Calculated properties

PbO in Pnma, (100)-plane biaxial strain: -3% / r2SCAN+rVV10 / strain normal to the (100) plane: 2.225 %
AlGaTe3 in Cc, (100)-plane biaxial strain: +2% / HSE (remark: doubtful) / strain normal to the (100) plane: -0.678 %
HgMoO4 in C2/c, (100)-plane biaxial strain: +2.4% / r²SCAN / strain normal to the (100) plane: -1.679 %
beta-cristobalite SiO2 in I-42d, +4.5% biaxial strain in the (100) plane / r²SCAN (remark: doubtful) / strain normal to the (100) plane: 1.996 %
WOF3 in Cmcm, (100)-plane biaxial strain: +0.8% / r2SCAN+rVV10 / strain normal to the (100) plane: -0.247 %
In5GaAl2O12 in P1, +1% biaxial strain in the (100) plane / r²SCAN / strain normal to the (100) plane: -0.986 %
Ag2Zn in I4/mmm, (100)-plane biaxial strain: -1.2% / r²SCAN / strain normal to the (100) plane: 1.812 %